* Ga₂O₃ [#12], cleavage through a sheet of interstitial H in the (100) plane, β-gallia-type structure, axes b < c < a, β = 104°, 11.29 H per nm² or 2 per primitive cell of the plane, neutral cell, cut between atomic planes 1.83 Å apart, with O outermost on both sides: DFT-r2SCAN (remark: not checked against measurements; the guests' form in the crystal is probably only metastable) change in rigid work of separation per H atom relative to the pure crystal -0.36 eV, peak tensile stress in unrelaxed cleavage 9.94 GPa, relative change in maximum cleavage stress compared with the pristine crystal -38.1 %
* Ru [#194], cleavage through a sheet of interstitial H in the (0001) plane, 7.9 H per nm² or 1 per 2 primitive cells of the plane, neutral cell, cut between atomic planes 2.13 Å apart: RPBE on rescaled r2SCAN geometries (remark: not checked against measurements) change in rigid work of separation per H atom relative to the pure crystal -0.92 eV, ideal cleavage strength (rigid separation, estimated at the opening where the r2SCAN stress peaks) 30.2 GPa, relative change in maximum cleavage stress with respect to the pristine crystal, estimated at the separation where the r²SCAN traction peaks -13.5 %